According to PBEsol, ZnGa2S2Te2 [P1] has a bulk modulus of 40 GPa.

At the PET-OMat-S (machine-learned potential) level, ZrTa₃Al₂ [#42] shows a bulk modulus of 149 GPa.

According to PBEsol, CdSn₂O₅ [#63] has a bulk modulus of 144 GPa.

At the HSE06 level, NaAg3ZrSe4 [P-43m] shows a bulk modulus of 29 GPa.

According to PBEsol, Rb₃CdH₅ [#140] has a bulk modulus of 15 GPa.

According to PET-OMAD-S (machine-learned potential), ScTi2Al4 [I4/mmm] has a bulk modulus of 90 GPa.

According to PBEsol, Ti₄TaIr₃ [#139] has a bulk modulus of 227 GPa.

According to HSE06, Sc₂AlTl [#225] has a bulk modulus of 73 GPa.

At the SevenNet-0+D3(BJ) (machine-learned potential) level, Y₂TaNbO₈ [#3] shows a bulk modulus of 143 GPa.

At the PET-OMat-S (machine-learned potential) level, CaZnIn [I4/mmm] shows a bulk modulus of 35 GPa.

At the PET-OMAD-S (machine-learned potential) level, In4AlSb5 [R3m] shows a bulk modulus of 42 GPa.

According to PET-OMat-S (machine-learned potential), RhNi₃Al₄ [#229] has a bulk modulus of 164 GPa.

According to PBEsol, CoPd5 [P-62m] has a bulk modulus of 205 GPa.

According to PET-MAD-S 1.6 (machine-learned potential), Zr₄Si₂CN [#164] has a bulk modulus of 149 GPa.

According to PBEsol, PtAg₂Cu₃ [#187] has a bulk modulus of 162 GPa.

At the HSE06+D3(BJ) level, InGaS₂ [#160] shows a bulk modulus of 38 GPa.

At the PET-MAD-S 1.6 (machine-learned potential) level, ZrTaB4 [Immm] shows a bulk modulus of 214 GPa.

According to PBEsol, Y₂SnN₂ [#139] has a bulk modulus of 104 GPa.

At the r2SCAN level, MgMoN2 [P63/mmc] (at 3 GPa) shows a bulk modulus of 279 GPa.

According to PBEsol, WRh [#129] has a bulk modulus of 308 GPa.

At the LDA level, CaZn3O4 [Pm-3m] shows a bulk modulus of 177 GPa.

At the MACE-MPA-0 (machine-learned potential) level, BaO₄ [#15] shows a bulk modulus of 51 GPa.

According to PBEsol, Zn₅Tl₂S₈ [#119] has a bulk modulus of 55 GPa.

According to MACE-MPA-0 (machine-learned potential), Ni₆InSn₅ [#155] has a bulk modulus of 98 GPa.

At the PET-OMAD-S (machine-learned potential) level, Sn4Ge3Pb2Si [R3m] shows a bulk modulus of 43 GPa.

According to PET-MAD-S 1.6 (machine-learned potential), MgBeSi₂As₄ [#82] has a bulk modulus of 68 GPa.

According to PBEsol, Zn3TiRh4 [P4/mmm] has a bulk modulus of 209 GPa.

According to PET-OMat-S+D3(BJ) (machine-learned potential), CaGaAlTe₄ [#125] has a bulk modulus of 31 GPa.

At the LDA level, PdIn2 [Fm-3m] shows a bulk modulus of 101 GPa.

According to PBEsol, InYAuAg [#216] has a bulk modulus of 99 GPa.

According to SevenNet-l3i5 (machine-learned potential), Pt₄Zn₃Al [#139] has a bulk modulus of 182 GPa.

According to HSE06, SrPdCu₄ [#187] has a bulk modulus of 82 GPa.